Simulation summary

Q: What does PBE0-D3(BJ)//ωB97X-D3(BJ) give for the gas-phase reaction CH3CH2SH + Si(NH2)(OSiH3)3 → NH3 + Si(OSiH3)3(SCH2CH3) (second reactant: a molecular model of an amino group on oxide; surface modeled: silicon oxynitride) (remark: not checked against measurements)?
A: The ΔH of reaction at 298 K is 3.1 kJ/mol.

Q: What does r2SCAN on r2SCAN+rVV10 geometries give for a C atom (in C4H12NO3Si; bonded to 2 H, O and N) of the adsorbed product of the step O-SiMe2(NMe2)* + O3 → O-SiMe2(NMeCH2-OOOH)* (earlier: SiMe2(NMe2)2 binds at O-H and loses NMe2 as HNMe2) on α-cristobalite SiO2(101) surface with 4.9 single silanol groups per nm² (areal coverage of 0.61 per square nanometer) (remark: the product may have lower forms)?
A: The ground-state QTAIM charge of C is 0.89 e, the Bader atomic charge q(C) in the core-hole final state, hole charge counted is -0.27 e and the increase in the adsorbate's Bader electron population with the core hole (an overestimate of the charge transfer) is 0.10.

Q: What does HISS give for N on O's site in amorphous Ga-Zn oxide (Ga:Zn = 1:5) (at an O site originally bonded to Zn at 1.85 Å, Zn at 1.94 Å, Zn at 2.02 Å, Zn at 2.44 Å) (remark: a learned potential made the glass; not checked against measurements, and a related check on crystals missed; a single hole may be bound too weakly; one site in one model; includes a lasting rearrangement of the glass)?
A: The effective U of the defect is 0.27 eV.

Q: What does B3LYP-D4/C-PCM give for the wet-etch step in which NH3 in water breaks the Zr-O bond of the ZrO2 cluster model Zr(OH)3-OZr(OH)3 (microsolvated by 3 extra waters, 1 mol/L etchant, metal binds the entering ligand first) (remark: this method missed its lab check; the metal has fewer neighbors than in many solids, so may react far more easily than its film; the metal may hold too few waters; ωB97M-V's barriers on metals are below measured ones; forms with a further bridge, which can be much lower, were left out)?
A: The free energy rise between the two structures that determine the ωB97M-V barrier (25 °C) is 63.9 kJ/mol.